Simulation summary

[r2SCAN+rVV10 on rescaled r2SCAN geometries] Ta2C (P-3m1), O trapped at a vacancy of C (remark: not checked against measurements): log10 of the vacancies per host atom needed to trap half of the O (100 °C) = -34.7, log10 of the vacancies per host atom needed to trap half of the O (400 °C) = -19.4, log10 of the vacancies per host atom needed to trap half of the O (800 °C) = -12.3
[RPBE on rescaled r2SCAN geometries] W2C (P-31m), O trapped at a vacancy of W (remark: not checked against measurements): log10 of the vacancies per host atom needed to trap half of the O (100 °C) = -19.7, log10 of the vacancies per host atom needed to trap half of the O (400 °C) = -11.0, log10 of the vacancies per host atom needed to trap half of the O (800 °C) = -7.0